fluorine ingress at the (110) face of rhodium, F at 1.6 at./nm², from its strongest binding site on the surface to its strongest within 2.15 Å below it
functional: BEEF-vdW + harmonic transition-state theory on rescaled rev-vdW-DF2 geometries and vibrations
remark: not checked against measurements; the saddle leads to a state with a displaced host atom
lg(k/s⁻¹) at 200 °C: -34.0
lg(k/s⁻¹) at 300 °C: -25.9
lg(k/s⁻¹) at 400 °C: -20.2

amorphous HfAl2O5, reaction Hf-O + H2 → Hf-H + H-O of one molecule with one Hf-O bond, at one 2 Å bond picked as typical, with the attacked Hf bonded to 7 O, and the leaving O to 1 Al and 2 Hf at angles of 103° and 121° to the bond
functional: transition-state theory on r²SCAN+rVV10
remark: not checked against measurements; a learned potential made the glass; may be several orders of magnitude too high; the search is unsure in glasses with a metal; includes the molecule's move from another atom, where it may react more easily; the attacked bond doesn't fully break; no tunnelling or back reaction
log10 of the rate constant in s⁻¹ from the pre-reaction complex at 25 °C: -11.0

amorphous Si4O5N2, reaction Si-O + HCl → Si-Cl + H-O of one molecule with one Si-O bond, at one 1.63 Å bond picked for a low transition state, with the attacked Si bonded to 3 O and 1 N, and the leaving O to 2 Si at an angle of 131° to the bond
functional: transition-state theory on r²SCAN+rVV10
remark: not checked against measurements; a learned potential made the glass; may be several orders of magnitude too high; rough, as the saddle's unstable mode wasn't resolved; the attacked bond doesn't fully break; no tunnelling or back reaction
log10 of the rate constant in s⁻¹ from the pre-reaction complex at 25 °C: -4.2
decadic logarithm of the rate in s⁻¹, normalised per bond, with the dissolved molecules in equilibrium with 1 bar of gas at 25 °C: -4.4

near-surface diffusion of C deeper into Si/Ti-terminated TiSi(210), axes b < c < a, 1.0 C atoms/nm², from its most stable site on the surface to that up to 2.15 Å deep
functional: RPBE + harmonic transition-state theory on rescaled rev-vdW-DF2 geometries and vibrations
remark: not checked against measurements
lg(k/s⁻¹) at 200 °C: 7.1
lg(k/s⁻¹) at 300 °C: 8.1
lg(k/s⁻¹) at 400 °C: 8.8

inward diffusion of H at the ferromagnetic Ni(111) surface, the most weakly bound atom of an adsorbed layer of 14.7 H atoms/nm² (7 per cell), with the others left on the surface, from its most stable site up to 2.15 Å deep to that 2.15 to 4.3 Å deep, no tunneling
functional: RPBE + harmonic transition-state theory on rescaled rev-vdW-DF2 geometries and vibrations
remark: not checked against measurements
lg(k/s⁻¹) at 200 °C: 6.8
lg(k/s⁻¹) at 300 °C: 7.9
lg(k/s⁻¹) at 400 °C: 8.7

outward N diffusion at Al3Ti(110) (Al-terminated), 1.4 N/nm², most stable site at 2.15–5 Å depth → most stable site at depth ≤ 2.15 Å
functional: BEEF-vdW + harmonic transition-state theory on rescaled rev-vdW-DF2 geometries and vibrations
remark: not checked against measurements
lg(k/s⁻¹) at 200 °C: 0.4
lg(k/s⁻¹) at 300 °C: 2.6
lg(k/s⁻¹) at 400 °C: 4.1

B out-diffusion at the Al/Ru-terminated RuAl(110) surface, 1.3 B/nm², most stable site at 2.15–4.3 Å depth → most stable site at depth ≤ 2.15 Å
functional: r²SCAN+rVV10 + harmonic transition-state theory on rescaled rev-vdW-DF2 geometries and vibrations
remark: not checked against measurements; the slab may have a lower magnetic state
lg(k/s⁻¹) at 200 °C: 2.6
lg(k/s⁻¹) at 300 °C: 4.4
lg(k/s⁻¹) at 400 °C: 5.7

outward H diffusion at ScSi(010) (Sc-terminated), axes c < a < b, the most weakly bound atom of an adsorbed layer of 10.3 H atoms/nm² (6 per cell), with the others left on the surface, from its most stable site 2.15 to 4.3 Å deep to that up to 2.15 Å deep, no tunneling
functional: rev-vdW-DF2 + harmonic transition-state theory
remark: not checked against measurements
lg(k/s⁻¹) at 200 °C: 3.8
lg(k/s⁻¹) at 300 °C: 5.4
lg(k/s⁻¹) at 400 °C: 6.5

F diffusion toward the bulk at the Si/Ti-terminated (131) face of TiSi2 in the C54 phase, axes a < b < c, the most weakly bound atom of an adsorbed layer of 5.4 F atoms/nm² (4 per cell), with the others left on the surface, from its most stable site on the surface to that up to 2.15 Å deep
functional: r²SCAN+rVV10 + harmonic transition-state theory on rescaled rev-vdW-DF2 geometries and vibrations
remark: not checked against measurements; the saddle leads to a state with a displaced host atom
lg(k/s⁻¹) at 200 °C: -15.4
lg(k/s⁻¹) at 300 °C: -10.6
lg(k/s⁻¹) at 400 °C: -7.1

inward diffusion of O at the Al/Ir-terminated IrAl(110) surface, the most weakly bound atom of an adsorbed layer of 5.9 O atoms/nm² (3 per cell), with the others left on the surface, from its most stable site on the surface to that up to 2.15 Å deep
functional: r²SCAN+rVV10 + harmonic transition-state theory on rescaled rev-vdW-DF2 geometries and vibrations
remark: not checked against measurements; rough, as the saddle is mainly a motion of other atoms; the saddle leads to a state with another adatom moved
lg(k/s⁻¹) at 200 °C: -17.9
lg(k/s⁻¹) at 300 °C: -12.6
lg(k/s⁻¹) at 400 °C: -8.8

amorphous phase of Zn2SiO4, reaction Zn-O + CH3OH → Zn-OCH3 + H-O of one molecule with one Zn-O bond, single typical site, bond length 2.11 Å, first shell of target Zn: 4 O, of leaving O: 1 Si and 3 Zn, angles to the bond at O: 83°, 85°, 125°
functional: transition-state theory on r²SCAN+rVV10
remark: not checked against measurements; a learned potential made the glass; other bonds change too; the search is unsure in glasses with a metal; includes the molecule's move from another atom, where it may react more easily; a higher saddle may lie on the way; no tunnelling or back reaction
log10 of the rate constant in s⁻¹ from the pre-reaction complex at 400 °C: 7.5
log10 of the rate constant in s⁻¹ from the pre-reaction complex at 900 °C: 9.9

in-diffusion of O at ferromagnetic Co(0001), 4.2 at./nm² of adsorbed O (2 per simulation cell), weakest-bound atom migrating from the shallower (≤ 2.15 Å) to the deeper (2.15–4.3 Å) subsurface region, most stable site in each, others as surface spectators
functional: BEEF-vdW + harmonic transition-state theory on rescaled rev-vdW-DF2 geometries and vibrations
remark: not checked against measurements; a lower route may have been missed
lg(k/s⁻¹) at 200 °C: -2.7
lg(k/s⁻¹) at 300 °C: 0.0
lg(k/s⁻¹) at 400 °C: 1.9

penetration of atomic hydrogen into the aluminum-terminated (100) surface of NiAl, surface-to-subsurface absorption (depth ≤2.15 Å) of the weakest-bound H from a 10.6 nm⁻² layer (7 per cell), most stable site to most stable site, other adatoms kept on the surface, no tunneling correction
functional: RPBE + harmonic transition-state theory on rescaled rev-vdW-DF2 geometries and vibrations
remark: not checked against measurements
lg(k/s⁻¹) at 200 °C: 5.4
lg(k/s⁻¹) at 300 °C: 6.7
lg(k/s⁻¹) at 400 °C: 7.6

near-surface diffusion of N deeper into Co/Si-terminated CoSi(100), N coverage 5.1 nm⁻² (4 per cell), least strongly bound atom, lowest-energy adsorption site → lowest-energy subsurface site (depth ≤ 2.15 Å), others stay on the surface
functional: RPBE + harmonic transition-state theory on rescaled rev-vdW-DF2 geometries and vibrations
remark: not checked against measurements; metastable, as a structure with two adatoms bonded lies lower; the saddle leads to a state with a displaced host atom
lg(k/s⁻¹) at 200 °C: 5.8
lg(k/s⁻¹) at 300 °C: 7.0
lg(k/s⁻¹) at 400 °C: 8.0

hydrogenated amorphous silicon carbonitride (SiCN:H) with 21% H (modelled as Si46N32C26H28), reaction Si-N + HCl → Si-Cl + H-N of one molecule with one Si-N bond, at one 1.71 Å bond picked for a low transition state and as typical, with the attacked Si bonded to 1 H and 3 N, and the leaving N to 1 H and 2 Si at angles of 92° and 131° to the bond
functional: transition-state theory on r²SCAN+rVV10
remark: not checked against measurements; the glass is a bond-switching model; this glass's gap and easiest reactions may be those of defects; may be several orders of magnitude too high; the highest of 2 saddles; the attacked bond doesn't fully break; no tunnelling or back reaction
log10 of the rate constant in s⁻¹ from the pre-reaction complex at 25 °C: 10.2
decadic logarithm of the rate in s⁻¹, normalised per bond, with the dissolved molecules in equilibrium with 1 bar of gas at 25 °C: 10.2

outward N diffusion at IrSi(011) (Si-terminated), cell axes ordered b < a < c, 5.1 atoms/nm² of N (4 per cell), weakest-bound adatom, from the most stable site no deeper than 2.15 Å out to the most stable surface site, remaining adatoms on the surface
functional: r²SCAN+rVV10 + harmonic transition-state theory on rescaled rev-vdW-DF2 geometries and vibrations
remark: not checked against measurements; the layer reconstructs the surface, and other reconstructions may be lower; a whole plane shifted sideways, so it may depend on the slab's size; metastable, as a structure with another adatom moved lies lower; the saddle leads to a state with another adatom moved
lg(k/s⁻¹) at 200 °C: -3.2
lg(k/s⁻¹) at 300 °C: -0.4
lg(k/s⁻¹) at 400 °C: 1.6

fluorine ingress at the stepped (321) face of molybdenum, F coverage 10.8 nm⁻² (6 per cell), least strongly bound atom, lowest-energy adsorption site → lowest-energy subsurface site (depth ≤ 2.15 Å), others stay on the surface
functional: r²SCAN+rVV10 + harmonic transition-state theory on rescaled rev-vdW-DF2 geometries and vibrations
remark: not checked against measurements; a lower route may have been missed
lg(k/s⁻¹) at 200 °C: -43.9
lg(k/s⁻¹) at 300 °C: -34.1
lg(k/s⁻¹) at 400 °C: -27.2

inward diffusion of H at the Si-terminated hexagonal MoSi2(10-11) surface, weakest-bound adatom at 9.8 H/nm² coverage (7 per cell), other adatoms staying on the surface, most stable site within 2.15 Å of the surface → most stable site at 2.15–4.3 Å depth, tunneling neglected
functional: rev-vdW-DF2 + harmonic transition-state theory
remark: not checked against measurements
lg(k/s⁻¹) at 200 °C: 6.9
lg(k/s⁻¹) at 300 °C: 8.0
lg(k/s⁻¹) at 400 °C: 8.8

amorphous Na2Si2O5, reaction Si-O + HF → Si-F + H-O of one molecule with one Si-O bond, at one 1.61 Å bond picked as typical, with the attacked Si bonded to 4 O, and the leaving O to 2 Si at an angle of 162° to the bond
functional: transition-state theory on r²SCAN+rVV10
remark: not checked against measurements; a learned potential made the glass; other bonds change too; may be several orders of magnitude too high; the search is unsure in glasses with a metal; includes the molecule's move from another atom, where it may react more easily; leaves out any barrier to the bond's final parting; a higher saddle may lie on the way; no tunnelling or back reaction
log10 of the rate constant in s⁻¹ from the pre-reaction complex at 25 °C: -3.4

outward F diffusion at ZrSi2(021) (Si-terminated), a, b, c with c < a < b, 4.9 atoms of F per nm² adsorbed (3 per cell), weakest-bound atom's move from its most favourable site 2.58–5.16 Å below the surface to its most favourable site at most 2.58 Å below, the others remaining on the surface
functional: rev-vdW-DF2 + harmonic transition-state theory
remark: not checked against measurements; the saddle leads to a state with another adatom moved
lg(k/s⁻¹) at 200 °C: 7.8
lg(k/s⁻¹) at 300 °C: 8.7
lg(k/s⁻¹) at 400 °C: 9.3

O migration toward the surface in the N-terminated ε-phase TaN(10-11) slab, 4.8 oxygen adatoms per square nanometer (4 per cell), all left on the surface but the most weakly bound, which reaches its best buried site no deeper than 2.15 Å from its best site 2.15 to 4.3 Å down
functional: BEEF-vdW + harmonic transition-state theory on rescaled rev-vdW-DF2 geometries and vibrations
remark: not checked against measurements; the saddle leads to a state with a displaced host atom
lg(k/s⁻¹) at 200 °C: -18.5
lg(k/s⁻¹) at 300 °C: -13.0
lg(k/s⁻¹) at 400 °C: -9.1

inward diffusion of Cl at the Si-terminated NbSi2(10-12) surface, 1.0 Cl atoms/nm², from its most stable site on the surface to that up to 2.15 Å deep
functional: RPBE + harmonic transition-state theory on rescaled rev-vdW-DF2 geometries and vibrations
remark: not checked against measurements; a host atom moved far off its site; a lower route may have been missed; rough, as the saddle is mainly a motion of other atoms
lg(k/s⁻¹) at 200 °C: -59.8
lg(k/s⁻¹) at 300 °C: -47.2
lg(k/s⁻¹) at 400 °C: -38.4

nitrogen ingress at the (110) face of niobium, N at 1.6 at./nm², from its strongest binding site on the surface to its strongest within 2.15 Å below it
functional: rev-vdW-DF2 + harmonic transition-state theory
remark: this method missed its lab check
lg(k/s⁻¹) at 200 °C: -0.3
lg(k/s⁻¹) at 300 °C: 2.0
lg(k/s⁻¹) at 400 °C: 3.6

inward diffusion of Cl at the Si-terminated tetragonal WSi2(112) surface, 1.2 Cl atoms/nm², from its most stable site on the surface to that 2.15 to 4.3 Å deep
functional: BEEF-vdW + harmonic transition-state theory on rescaled rev-vdW-DF2 geometries and vibrations
remark: not checked against measurements; rough, as the saddle is mainly a motion of other atoms; the saddle leads to a state with a displaced host atom
lg(k/s⁻¹) at 200 °C: -97.4
lg(k/s⁻¹) at 300 °C: -78.3
lg(k/s⁻¹) at 400 °C: -64.9